First-principles data

With r2SCAN+rVV10, we obtain for tetragonal KCd2AlTe4 (I-42m) an atomic volume of 34.2 Å³/atom. Calculations on trigonal TlSc4Te7 (P-3m1) with r²SCAN yield an atomic volume of 31.4 Å³/atom. Calculations on orthorhombic NbTcB2 (Amm2) with r²SCAN yield an atomic volume of 10.6 Å³/atom. Calculations on Na2HgSnS4 (I-4) with r²SCAN yield an atomic volume of 27.0 Å³/atom. With r²SCAN, we obtain for monoclinic Tl2BeSiS4 (C2) an atomic volume of 24.3 Å³/atom. Calculations on orthorhombic Ta16B15 (Cmcm) with r²SCAN yield an atomic volume of 11.5 Å³/atom. With r²SCAN, we obtain for cubic ZnHf2S4 (Fd-3m) an atomic volume of 20.1 Å³/atom. Calculations on Li3Ag2F4 (R-3m) with r²SCAN yield an atomic volume of 10.2 Å³/atom.